1. Si(001)-(2×1) with all other surface sites capped by H, reaction Si2H6(g) → SiH3* + SiH3* (dissociative adsorption) at the two atoms of one dimer (bare Ge and bare Ge), 2.36 nm² cell: transition-state theory on rev-vdW-DF2//r²SCAN+rVV10 (remark: r2SCAN+rVV10 missed its lab check on barriers) common logarithm of the barrier-crossing frequency per free site, in s⁻¹, from the gas at 1 Torr and 400 °C -2.1, common logarithm of the barrier-crossing frequency per free site, in s⁻¹, from the gas at 1 Torr and 600 °C -1.1, common logarithm of the barrier-crossing frequency per free site, in s⁻¹, from the gas at 1 Torr and 800 °C -0.5, common logarithm of the barrier-crossing frequency per free site, in s⁻¹, from the gas at 1 Torr and 1000 °C 0.0, base-10 logarithm of the rate constant (s⁻¹) at 400 °C, with the adsorbed state as the initial state 5.9, base-10 logarithm of the rate constant (s⁻¹) at 600 °C, with the adsorbed state as the initial state 7.3
2. free pair of neutral boron and iron atoms, lowest electronic state found, spin-unrestricted: scalar-relativistic r²SCAN net number of unpaired electrons at 0.35 Å 1, net number of unpaired electrons at 0.4 Å 1, net number of unpaired electrons at 0.45 Å 1, net number of unpaired electrons at 0.5 Å 1, net number of unpaired electrons at 0.6 Å 1, net number of unpaired electrons at 0.7 Å 1